Li2GeZrSe4 in P2/m, Sb dopant on a Se site (next to 1 Ge, 3 Li and 2 Zr), 1 in every 16 substituted by DFT-PBEsol -> N(E) within ~0.4 eV of EF 0.181 states/eV per atom
ZrTiWSi2 in Cmmm by r²SCAN+rVV10 -> N(E) within ~0.4 eV of EF 0.388 states/eV per atom
GaAlNb6 in Pm-3, neutral Nb-on-Ga antisite defect, 32 atoms/cell by DFT (r2SCAN) -> N(E) within ~0.4 eV of EF 1.072 states/eV per atom
YMg3Ca2 in P4/mmm, Cd dopant on a Mg site (14-fold site), 1 in every 12 substituted by r²SCAN+SOC -> N(E) within ~0.4 eV of EF 0.837 states/eV per atom